AMSET without the carriers' screening of phonons (r2SCAN's bands fitted to HSE06's, with spin-orbit coupling) run on mercury(II) sulfide (Pnma), temperature: 600, bands: hse06, carriers: electrons, doping: 19 finished: Seebeck coefficient calculated with AMSET at 600 K and an electron concentration of 10¹⁹ cm⁻³ = -442 μV K⁻¹, n-type PF_max at 600 K calculated with AMSET = 13.3 μW/(cm K²), AMSET power factor at 600 K and optimal electron doping along the most favourable axis = 22.1 μW/(cm K²), thermoelectric power factor (PF) anisotropy ratio, best/worst axis, with electron doping optimised for the best axis (AMSET, T = 600 K) = 8.6, zT_max (n-type, 600 K, assumed κ_lat) = 0.55